DFT results

compound, space group, system, functional, remark, result
NbV3O10, P1, -, HSE06, doubtful: it includes the strain energy of another functional's geometry, alloy formation enthalpy from the C2/c parent compounds Nb₂O₅ and V₂O₅ 0.496 meV per atom
Al₇RhNi₆Ag₂, "I4̄2m, no. 121", -, MACE-MPA-0 (machine-learned potential), -, Hill-averaged shear modulus GH 44.74 GPa; polycrystalline Young's modulus (Hill) 121.5 GPa; highest zone-center phonon frequency of the computed cell 416.3 cm-1; Poisson's ratio (Voigt–Reuss–Hill average) 0.358; polycrystalline longitudinal elastic wave velocity vl 5.485 km/s; transverse sound velocity vt of the polycrystalline aggregate 2.582 km/s
ordered In₀.₄Ga₀.₆P₀.₈As₀.₂ (100), "Imm2, no. 44", 8.0 Å film, MACE-MPA-0 (machine-learned potential), -, surface energy γ 0.59 J m-2
SrAgTeF, P4/nmm, "(100) surface, 10.7 Å film", r²SCAN, -, valence band maximum below the vacuum level 3.39 eV
SnGeSi4, P3m1, -, PBEsol, -, bulk modulus K 75 GPa
ZnS, "P3m1, no. 156", "sulfur-site tin (site 8 of 8), 1 in 24", vdW-DF2, doubtful, net spin magnetisation per cell 0.113 Bohr magnetons; largest on-site spin moment 0.030 Bohr magnetons
ZrNi5B2, Immm, -, PET-OMat-S (machine-learned potential), -, Hill-averaged shear modulus GH 95.76 GPa; polycrystalline Young's modulus (Hill) 250.4 GPa; Poisson's ratio (Voigt–Reuss–Hill average) 0.308; polycrystalline longitudinal elastic wave velocity vl 6.600 km/s; transverse sound velocity vt of the polycrystalline aggregate 3.478 km/s; Debye temperature from elastic constants 526.2 K
TaCu₂, "P6/mmm, no. 191", "tantalum-site zirconium, 1 in 12", r2SCAN+SOC, -, density of states within about 0.4 eV of the Fermi energy 0.302 states/eV per atom
Au₃Ag₄Sn₂, "C2/m, no. 12", "neutral gold vacancy (next to 6 Ag, 3 Au and 3 Sn), 36-atom cell", vdW-DF-C09, -, density of states within about 0.4 eV of the Fermi energy 0.313 states/eV per atom
Sc5IrZn4, P4/mmm, "(110) surface, 9.3 Å film", BEEF-vdW, -, WF 3.90 eV
Sc₄FeCo₃ (100), "I4/mmm, no. 139", 10.8 Å film, r²SCAN, -, WF 3.96 eV
LaRu2Si2N, I4/mmm, "(100) surface, 8.1 Å film", SCAN+rVV10, doubtful, density of states within about 0.2 eV of the Fermi energy 0.481 states/eV per atom